DFT results

Task: estimate the PBEsol result for the (010) surface of GeSc2SeTe3 (Imm2) (8.6 Å film) (remark: doubtful: it includes the strain energy of another functional's geometry).
Answer: surface formation energy 0.42 J m-2

Task: estimate the HSE06@PBE result for a (0001) slab of β-silicon nitride (P6_3/m, #176) (5.9 Å slab).
Answer: electron affinity χ 3.41 eV
In experiments on Si3N4 (amorphous), the electron affinity is 2.1 eV.

Task: estimate the LDA result for P substituting for S (P_{S}) in Ga4 S1 Se1 Te2 (P3m1, #156) (on 1 of 4 sublattice sites) (remark: doubtful: it includes the strain energy of another functional's geometry).
Answer: substitution energy 1.36 eV

Task: estimate the rev-vdW-DF2 result for a two-dimensional structure of boron nitride (Fmm2, #42) (4-layer slab).
Answer: me* 0.42 m0